First-principles data

PBEsol predicts that a (10-10) surface slab of SnInPd4Ca2 (about 8 Å thick, with strontium in place of the outermost calcium) has a calculated energy band gap of 0.00 eV. HISS gives K2HgTe2 in C2/m a calculated energy band gap of 2.69 eV. PBEsol gives monoclinic Ga3NaK2Te6 in C2/m a calculated energy band gap of 0.00 eV. HSE06 gives a (110) slab of monoclinic AlAg2Mn2S6 in C2/m (film 9.7 angstroms in thickness) (remark: doubtful) a calculated energy band gap of 0.57 eV. HSE06 predicts that the (110) surface of Sc5NiAg4 in P4/mmm (6.9 Å film) has a calculated energy band gap of 0.00 eV. HSE06 predicts that a (110) slab of monoclinic FeRuP4 in P2/m (film 9.7 angstroms in thickness) has a calculated energy band gap of 0.23 eV. HSE06 gives a (10-10) slab of trigonal AuPt2Ba6 in P-31m (film 6.8 angstroms in thickness) a calculated energy band gap of 0.00 eV. HSE06 gives monoclinic Cu2Ag4Fr2TeS3 in Cm a calculated energy band gap of 2.92 eV.